DFT results

Calculations on a sheet of C (two layers, parallel, C over a hollow) with rev-vdW-DF2 yield a binding energy per unit area between the two layers of 0.332 J m⁻².